{"compound": "triclinic Au3InO6", "space_group": "P-1, #2", "method": "DFT-PBEsol", "remark": "doubtful: it relaxed to a cell whose proportions differ from the given one's by over 8%", "harmonic average of the effective mass of holes over crystal directions [m_e]": 1.452, "arithmetic mean of the Voigt and Reuss shear moduli [GPa]": 30.42, "E_VRH [GPa]": 83.58, "ν (Hill average)": 0.374, "polycrystalline longitudinal elastic wave velocity vl [km/s]": 3.914}
{"compound": "SrCuGa", "space_group": "P63/mmc", "method": "DFT (r2SCAN)", "bulk modulus B [GPa]": 46}
{"compound": "Ni2AgIn4", "space_group": "R-3m", "method": "BEEF-vdW", "formation energy [eV/atom]": -0.03}
{"compound": "tetragonal Br4Cs2F2Pb", "space_group": "I4/mmm, #139", "system": "keeping the Cs2PbF2Cl4 lattice", "method": "SCAN", "average electron effective mass [m_e]": 0.44}
{"compound": "monoclinic Cu2HgS2SeSiTe", "space_group": "Cm, #8", "system": "+3% [001] uniaxial strain", "method": "SevenNet-l3i5 (machine-learned potential)", "energy difference ΔE with respect to the unstrained lattice [meV atom⁻¹]": 2.922, "axial stress under uniaxial loading (tensile positive) [GPa]": 1.431}
{"compound": "Ga7AlN2Sb6", "space_group": "R3m", "method": "PET-MAD-S 1.6 (machine-learned potential)", "formation energy [eV/atom]": 0.00}
{"compound": "orthorhombic AlFe14Pb", "space_group": "Cmmm, #65", "method": "hybrid DFT (HSE06)", "remark": "doubtful: the cell isn't fully relaxed", "calculated energy band gap [eV]": 0.00}
{"compound": "PbCdS2", "space_group": "P3m1", "method": "PET-MAD-S 1.6 (machine-learned potential)", "cell volume per atom [A^3/atom]": 29.9}